Simulation summary

Task: estimate the MACE-MPA-0 (machine-learned potential) result for Sc₂Co₂MnRuGe₄ (C222) (remark: not the ground state; without LO-TO splitting).
Answer: highest zone-center phonon 297 cm-1

Q: What does PBEsol give for Na2HgS2 (I4/mmm) (on the lattice of Na2HgSe2) (remark: without LO-TO splitting)?
A: The highest zone-center phonon is 353 cm-1.

Q: What does PET-OMat-S (machine-learned potential) give for the hafnium vanadium nitride HfV₂N (P4/nmm) (remark: without LO-TO splitting)?
A: The highest zone-center phonon is 510 cm-1.

Q: What does HSE06 give for Ti2N2O (I4/mmm) (on the lattice of Zr2N2O) (remark: without LO-TO splitting)?
A: The highest zone-center phonon is 497 cm-1.